Computed values

At the DFT (PBEsol) level, the (010) facet of hydrophilite (CaCl2) (film thickness 6.5 Å) shows an electron affinity of 2.43 eV. At the HSE06@PBE level, a (11-20)-oriented SnGeSTe surface in R3m, no. 160 (film thickness 4.1 Å) shows an electron affinity of 3.62 eV. According to DFT (PBE), a (010)-oriented GeSiN2O surface in Cm, no. 8 (film thickness 4.5 Å) has an electron affinity of 5.72 eV. At the WC level, a (110)-oriented zinc-blende GaAs surface in F-43m, no. 216 (film thickness 16.3 Å) shows an electron affinity of 4.13 eV. In the lab, the (110) surface of GaAs (F-43m) shows an electron affinity of 4.07 eV (single crystal, (110) face, photoelectric threshold minus gap). According to HSE06 hybrid DFT, a (001)-oriented Hg2As3I surface in C2/c, no. 15 (film thickness 4.2 Å) has an electron affinity of 3.53 eV. At the vdW-DF-cx level, a (11-20)-oriented AgLiCl2 surface in R3m, no. 160 (film thickness 4.0 Å) shows an electron affinity of 3.02 eV. According to DFT (PBE), a (001)-oriented rutile GeO2 surface in P4_2/mnm, no. 136 (film thickness 4.4 Å) has an electron affinity of 6.36 eV. According to revTPSS, a (001)-oriented K2NiF4-type SnBa2O4 surface (film thickness 19.8 Å) has an electron affinity of 0.90 eV. According to HSE06 hybrid DFT, a 2D form of PbSb2Te4 in R-3m, no. 166 (number of layers: 2) has an electron affinity of 4.34 eV. According to DFT (PBE), the (010) facet of sinoite (Si2N2O) (film thickness 5.5 Å) has an electron affinity of 3.73 eV. According to HSE06@PBE, a (10-10)-oriented CaMgO2 surface in R-3m, no. 166 (film thickness 5.5 Å) has an electron affinity of 2.04 eV. At the DFT (PBEsol) level, the (100) surface of BiSbSe3 in Pnma (11.6 Å film) shows an electron affinity of 4.34 eV.